With rev-vdW-DF2, we obtain for the reaction Al(N(CH3)2)3* → Al(N(CH3)2)2* + N(CH3)2* on Al/Sc-terminated Al3Sc(111) precovered with 2.0 acac per nm² (2.03 nm² cell, acac: acetylacetonate) (remark: this method missed its lab check on clean surfaces' barriers) an energy of the activated complex relative to the reactant in the gas phase of -0.91 eV and a change in transition-state energy from the clean surface, with both energies relative to the gas of 0.63 eV. With HSE06 ΔSCF, we obtain for an O atom (bonded to 3 Al at 1.83 to 1.85 Å; 2.3 Å from the defect's centre; 2.7 Å into the amorphous Al2O3 from the interface) at an O vacancy (charge 0; 2.8 Å into the amorphous Al2O3 from the interface) in a stack of Al2O3 layer on the (001) surface of silicon (remark: atoms' shifts narrowly missed their lab check; one small model of the interface) a ΔBE(O 1s) vs. the interior mean of defect-free amorphous Al2O3 of -0.20 eV. With r2SCAN, we obtain for Ni located at the Σ5 (001) twist grain boundary of fcc Cu (Cu-site substitution at the loosest site, GB area per solute 0.64 nm²) (remark: this method missed its lab check) a solute segregation energy, referenced to a substitutional site in bulk Cu (negative values favour segregation) of 0.18 eV. Calculations on a Zn atom (bonded to 4 O; 3.64 Å from the defect) at an O vacancy (charge +2; the missing O was bonded to 2 In and 2 Zn; nearest metals Zn at 2.1 Å, In at 2.2 Å, In at 2.3 Å, Zn at 2.4 Å and Zn at 3.2 Å) in a-In–Ga–Zn–O with cation ratio In:Ga:Zn = 5:1:6 with HSE06 on r2SCAN geometries (remark: such values missed their lab check; a learned potential made the glass) yield a ⁶⁷Zn quadrupolar coupling constant C_Q of 23.6 MHz. With r2SCAN+rVV10, we obtain for Sc,P-codoped polar orthorhombic HfO2 (Pca2₁) with 3.12% Sc and 3.12% P on the cation sites (no applied stress, one quasirandom Hf30ScPO64 supercell, lowest-energy route found for polarity inversion of 32 f.u., path unconstrained) a saddle-point volume per cation site of 33.23 Å^3 and a calculated bandgap energy (at the transition state) of 4.55 eV. Calculations on a pair made of nitrogen-site carbon and a nitrogen-on-oxygen antisite in sinoite (disilicon dinitride oxide) (charge +2, atom: Si with 3 N at 1.65 to 1.76 Å and 1 C at 1.80 Å, 1.8 Å from the defect) with HSE06 ΔSCF on r2SCAN geometries (remark: such values missed their lab check; the frozen core may make Si's shifts 10 to 20% too large) yield a Si 2p binding energy shift with respect to the pristine bulk of 1.18 eV. Calculations on Mo migration by the vacancy mechanism in Ni3Si (space group Pm-3m) (on Ni's site, paired with a vacancy of Ni) with optB86b-vdW on r2SCAN geometries (remark: not checked against measurements) yield a solute–vacancy binding enthalpy at 0 K (positive when the pair is bound) of 0.26 eV. With LC-ωPBE-D3(BJ)/SMD//B3LYP-D4 with no outer waters, we obtain for the aqueous conversion of [Ce(HSO4)(H2O)8]³⁺ (tricapped trigonal prismatic, singlet, ligand bound by 1 sulfuryl O, protonated at sulfuryl O) to [Ce(HSO4)(H2O)7]³⁺ (square antiprismatic, singlet, ligand bound by 1 sulfuryl O, protonated at sulfuryl O) (balanced by liquid water; ligand, in any protonation state: sulfate) (remark: not checked against measurements) a ΔG° at 25 °C of -16.8 kJ mol⁻¹. With LAK on r2SCAN geometries, we obtain for an O atom (bonded to 3 Ga; 3.90 Å from the defect) at interstitial H (charge +1; as a hydroxyl; nearest metals Zn at 2.3 Å, Zn at 2.4 Å, Zn at 2.5 Å, Ga at 2.8 Å and Zn at 2.8 Å) in a-In–Ga–Zn–O with cation ratio In:Ga:Zn = 1:3:6 (remark: such values missed their lab check; a learned potential made the glass) a ¹⁷O quadrupolar coupling constant C_Q of 4.15 MHz. With r2SCAN, we obtain for an O atom (bonded to 3 W at 2.08 to 2.29 Å and 1 Zr at 2.22 Å; 1.4 Å from the defect's centre; 0.3 Å outside the electrode's outer plane that the polarization points towards) at a W vacancy (in the electrode's outer plane that the polarization points towards) in a stack of W(001)/orthorhombic Hf0.5Zr0.5O2/W(001) stack with 6.0 extra O atoms per nm² (remark: one small model of the interface; the stack has a lower, rebuilt form; includes a wider rearrangement of the stack; atoms move off their sites) a Bader atomic charge QB(O) in the electronic ground state of -1.22 e. With r2SCAN, we obtain for O at a vacancy trap on the Si sublattice of niobium disilicide (space group P6_222) (nearest neighbors of O: 1 Si) (remark: rough, from a coarse k-mesh) a defect relaxation volume of 0.2 Å^3. Calculations on interstitial Na in bixbyite In2O3 (space group Ia-3) (charge +1) with r2SCAN yield an on-site IFC of Na (softest axis) of 8.6 eV/Å², an on-site IFC of Na (intermediate axis) of 9.2 eV/Å² and an on-site force constant of Na along the stiffest direction of 9.2 eV/Å². Calculations on non-polar orthorhombic (Pbcn) HfO2 with Sc on 12.5% of the cation sites and Mo on 6.25% of the cation sites (stress-free, one quasi-random Hf26Sc4Mo2O64 cell) with r2SCAN+rVV10 (remark: not checked against measurements) yield an E − E_Pca2_1 of 36.4 meV per formula unit. With HSE06+D3(BJ)//r2SCAN+rVV10, we obtain for a single Mo atom adsorbed on monolayer 1T-PtSe2 (remark: the same calculation in r2SCAN+rVV10 missed its lab check on metal adatoms; the adatom is metastable, as it's lower once it enters or rearranges the surface) an E_ads (vs. isolated atom, negative = bound) of -2.587 eV. With r2SCAN, we obtain for Ce on Ga's site in zinc-blende GaP (space group F-43m) a shortest Ce–P separation, defect charge +1 of 2.60 angstrom, a Ce off-site displacement, q = +1 of 1.03 angstrom, a shortest Ce–P separation, defect charge 0 of 2.64 angstrom and a Ce off-site displacement, q = 0 of 1.02 angstrom. With rev-vdW-DF2, we obtain for the reaction 3 MoO2Br2(g) + 8 CH3OH(g) → Mo(s) + 2 MoOBr3(g) + 8 HCHO(g) + 4 H2(g) + 4 H2O(g) (remark: this method missed its lab check, putting depositions too far uphill) an electronic energy of reaction of 9.83 eV, a thermodynamic driving force as ΔG of reaction at 200 °C, each gas at 1 bar of 3.81 eV, a thermodynamic driving force as ΔG of reaction at 300 °C, each gas at 1 bar of 2.85 eV and a thermodynamic driving force as ΔG of reaction at 400 °C, each gas at 1 bar of 1.89 eV. Calculations on the band of the O-H stretch of weakly hydrogen-bonded OH bonded to Si (the lower in wavenumber of 2 such; 3 modes per cell) at the reacting site before the step O-H* + Hf(OMe)4 → O-Hf(OMe)3* + MeOH on alpha-cristobalite SiO2 (101) surface carrying 4.9 × 10¹⁴ single silanols/cm² (slab model with a cell area of 1.6 nm²) with PBEsol yield an avg. bond length (stretching bonds) of 0.985 angstrom. With ωB97M-V/SMD//B3LYP-D4, we obtain for the aqueous cleavage of the Si-N bond of SiCl(OH)2-NHSiH3 (a cluster model of nitride with leftover Cl) by HO2⁻ (keeping its O-O bond) (3 extra explicit H2O, [etchant] = 1 M, associative pathway) (remark: this method missed its lab check; ωB97M-V's Si-N barriers are far below those from measured etch rates) an overall free-energy barrier ΔG‡ (25 °C, largest climb from the reactants or any earlier minimum) of 64.5 kJ mol⁻¹, a base-10 logarithm of the per-bond Eyring rate in s⁻¹ at 25 °C and an etchant concentration of 1 mol L⁻¹ of 1.5 and a log10 k_Eyring (second order, per bond, k in L mol⁻¹ s⁻¹, dilute limit, 25 °C) of 7.9. With r2SCAN, we obtain for an O atom (bonded to 2 Ga and 2 Zn; to 2 Ga and 1 Zn without the defect; 2.56 Å from the defect) at an O vacancy holding one H (charge -1; as H on metal; the missing O was bonded to 2 Ga and 2 Zn; nearest metals Zn at 1.3 Å, Ga at 1.9 Å, Ga at 2.4 Å, Zn at 2.5 Å and Zn at 2.9 Å) in amorphous In-Ga-Zn oxide (In:Ga:Zn = 1:1:4) (remark: such values missed their lab check; a learned potential made the glass; metals trap two of the electrons, and in HSE06 such forms are almost never as stable as charge +1) a ¹⁷O quadrupolar coupling constant C_Q of 3.96 MHz and an EFG tensor asymmetry of 0.17. With HSE06 ΔSCF on r2SCAN geometries, we obtain for a Ga atom (with a share of the trapped electrons; neighbours O at 1.89, 1.89 and 1.94 Å; nearest metal Ga at 2.39 Å; 2.52 Å from the defect) at an O vacancy (charge 0; the missing O was bonded to 3 Ga; nearest metals Ga at 1.6 Å, Ga at 2.5 Å, Zn at 2.6 Å, Ga at 2.6 Å and Ga at 3.3 Å) in a-In–Ga–Zn–O with cation ratio In:Ga:Zn = 1:3:2 (remark: not checked against measurements; a learned potential made the glass) a Ga 2p XPS binding energy shift vs. the mean over Ga atoms in the defect-free film of -0.11 eV. Calculations on an extra C atom in amorphous Al60Ti40 (mean over cells, no tunneling) with r2SCAN + harmonic transition-state theory (remark: not checked against measurements; for H in metallic glasses such barriers are mostly above the measured ones; a learned potential made the glass; may be off by several orders of magnitude) yield a log₁₀[D(25 °C)/(m²/s)] of -40.4, a log₁₀[D(100 °C)/(m²/s)] of -33.6 and a log₁₀[D(400 °C)/(m²/s)] of -21.5. With rev-vdW-DF2, we obtain for the reaction Co(CH3CH(CH2)CH3)(tmeda)Cl* → Co(tmeda)Cl* + CH3CH(CH2)CH3* on Al/Co-terminated CoAl(110) (tmeda: tetramethylethylenediamine) (remark: this method missed its lab check; a bond is so stretched that an adsorbate may be little more than its pieces; no saddle was found on the path; further bonds break past the saddle) an energy of the highest point on the proposed path relative to the adsorbed reactant of 0.10 eV. Calculations on a pair made of gallium-site silicon and fluorine at an interstitial site in IGZO (space group P2/m) (cation-ordered structure, total magnetic moment 1 μB for q = +1 and 0 μB for q = 0, metastable configuration at q = 0) with HSE06 (remark: the same atoms are lower as another defect) yield a (+/0) defect level above the top of the valence band of 0.63 eV and a donor ionization energy (+/0) of 2.39 eV. With binary-encounter-Bethe (BEB) theory on Hartree-Fock orbitals with an ωB97M-V threshold, we obtain for gaseous Te(OiPr)2 (name: diisopropoxotellurium) (remark: not checked against measurements) a total ionization cross section at an incident electron energy of 10 eV of 0.630 Å², a total ionization cross section at an incident electron energy of 12 eV of 1.26 Å², a total ionization cross section at an incident electron energy of 15 eV of 3.04 Å², a total ionization cross section at an incident electron energy of 20 eV of 7.84 Å², a total ionization cross section at an incident electron energy of 30 eV of 15.2 Å² and a total ionization cross section at an incident electron energy of 50 eV of 21.5 Å². With r2SCAN on HSE06 geometries, we obtain for Re on Si's site in 4H-SiC (space group P63mc) (4H polytype, charge +1, spin 1, on the quasi-cubic site of Si, about C3v symmetry, nucleus: C with 3 Si at 1.89 to 1.91 Å and 1 Re at 1.97 Å, 1.97 Å from the atom with the most spin, mean of 3 alike) a local spin population from Voronoi analysis of 0.050 electrons. With r2SCAN+rVV10, we obtain for a loss peak (mostly the symmetric Si-H stretch of SiH2 bonded to two Si) in the infrared difference spectrum (after less before, reacting groups only, field normal to the surface, 20 cm-1 line width) of the step SiH2* → Si* + H2(g) (bridging the two atoms of one dimer (Si and Si)) on otherwise bare Si(001)-2×1 (slab model with a cell area of 2.4 nm²) (remark: not checked against measurements; the product may have lower forms) a loss of infrared intensity per cell, expressed as that of a single line of equal height of 33 km/mol. With HSE06-D3(BJ)//r2SCAN+rVV10, we obtain for a neutral Sb atom on Si's site in 2×1-reconstructed silicon (001) surface passivated with hydrogen (computational cell spanning 2.36 nm^2) (remark: r2SCAN+rVV10 missed its lab check; a state is metallic, and so sensitive to the k-mesh; its electronic state is in doubt) a segregation energy, ninth to sixth atomic layer, negative values favorable of 0.01 eV and a segregation energy from the ninth atomic layer to the top atomic layer, with that site's H gone to the gas as ½ H2 (negative if favourable) of -1.22 eV. Calculations on the gas-phase dissociation SiMe2(NMe2)⁺ → SiMe2 + NMe2⁺ (rearranged) with ωB97M-V//ωB97X-D3(BJ) (remark: not checked against measurements) yield a D(0 K) of 3.22 eV. Calculations on the diamond(100)-(2×1) surface with H on both atoms of every dimer, one each, following adsorption of 1.0 HCl per nm² (in-plane supercell area: 1.01 nm2) with RPBE//r2SCAN+rVV10 (remark: a rebuilt layer, which a real surface needn't reach; r2SCAN+rVV10 missed its lab check on level shifts) yield a shift of the vacuum level from the unmodified surface, relative to the potential deep in the slab of 0.35 eV. With rev-vdW-DF2, we obtain for the reaction 3 Mo((CH3)3CN)2(N(CH3)2)2(g) + 5 SiCl4(g) → Mo3Si(s) + 6 CH3C(CH2)CH3(g) + 6 CH3NCH2(g) + 4 SiCl2(g) + 3 N2(g) + 12 HCl(g) (remark: this method missed its lab check, putting depositions too far uphill) an electronic energy of reaction of 25.45 eV, a thermodynamic driving force as ΔG of reaction at 200 °C, each gas at 1 bar of 5.87 eV, a thermodynamic driving force as ΔG of reaction at 300 °C, each gas at 1 bar of 2.30 eV and a thermodynamic driving force as ΔG of reaction at 400 °C, each gas at 1 bar of -1.27 eV. Calculations on hydrolysis of the Zr–O bond in the ZrO2 cluster model Zr(OH)3-OZr(OH)3 by H2O in aqueous solution (hydrolysis in pure H₂O, 2 explicit waters in addition to the reactants) with PBE0-D3(BJ)/SMD//B3LYP-D4 (remark: this method missed its lab check; in ωB97M-V/SMD it lies below a neighboring minimum, so is no barrier from that side; includes the metal's uptake of water; the metal may hold too few waters; forms with a further bridge, which can be much lower, were left out) yield an activation free energy ΔG‡ for breaking the Zr-O bond at 25 °C (referenced to infinitely separated reactants) of -1.0 kJ mol⁻¹. With HSE06 on r2SCAN+rVV10 geometries, we obtain for a bilayer of α-In2Se3-type In2Te3 (fourfold side up) on α-In2Se3-type In2Te3 (fourfold side down) in AbBcA CaBbC stacking (registry given bottom first, anions in caps) (remark: not checked against measurements; a layer's own planes slip at some shifts, so it may keep its form only by symmetry) a VBM with respect to the top-side vacuum level (at 0.33 of the way from Γ to M) of -4.885 eV, a layer 1 contribution to the VBM (layers counted from the bottom) of 50 %, a layer 2 contribution to the VBM (layers counted from the bottom) of 50 %, a CB edge position (M point) vs. top vacuum level of -3.811 eV, a fraction of the CBM state localized on layer 1 from the bottom of 50 % and a fraction of the CBM state localized on layer 2 from the bottom of 50 %.